Calculated properties

Compound  Symmetry  Method  Remark  B0 [GPa]
Hg1 La1 Si1  I41md  HSE06  -  80
C1 Sc1 Zr3  Pm-3m  PET-OMAD-S (machine-learned potential)  -  113
B1 C1 Ti2  P-3m1  SevenNet-0 (machine-learned potential)  -  237
Ca2AuAg  P4/mmm  MACE-MPA-0 (machine-learned potential)  -  38
KNa2H3  Immm  MACE-MPA-0 (machine-learned potential)  -  19
Cl6 Na2 Sn1 Sr1  R3  PBEsol+D3  doubtful: it relaxed to a cell whose proportions differ from the given one's by over 8%  22
Ca2 N1 Sb1 Sr1  P4/mmm  PBEsol  -  58
As4 Au1 Ga2 In1  Pmm2  MACE-MPA-0 (machine-learned potential)  -  56
Ag1 Al1 Si1 Te4  I-4  PET-MAD-S 1.6+D3(BJ) (machine-learned potential)  -  34
Br1 I3 O1 Tl1 W1  Cm  rVV10  -  31
Ge2 O7 Ti2  C2/m  MACE-MPA-0 (machine-learned potential)  doubtful: it relaxed to a cell whose proportions differ from the given one's by over 8%  147
Ba2 O9 Sc4 Sr1  R-3m  PBEsol  -  130
Ag1 Cu1 Mo8  P-1  EAM (force field)  -  191
Cd4 Mg2 Se1 Te5  P3m1  GAM  -  31
IrSnTe4  C2/m  PBEsol  -  51
BaAuZn3  I4mm  PET-MAD-S 1.6 (machine-learned potential)  -  54
Au1 Ba1 H3  R3m  PBEsol  -  31
Cu2 In1 W1  P4/mmm  PET-MAD-S 1.6 (machine-learned potential)  -  131
Cd1 Mg2 S4 Zn1  P-4m2  PET-OMat-S+D3(BJ) (machine-learned potential)  -  63
Ru1 V4 W1  Cmmm  PET-MAD-S 1.6 (machine-learned potential)  -  180
Ni1 Si1 Y1  P-6m2  r²SCAN  doubtful: it relaxed to a cell whose proportions differ from the given one's by over 8%  112
Cs1 La1 Te2  R3m  PBEsol  -  26
Cd1 Mg2 Pt1 Sr1  I4mm  PET-OMat-S (machine-learned potential)  -  41
As1 Na1 S2  Pm  PET-OMat-S (machine-learned potential)  -  22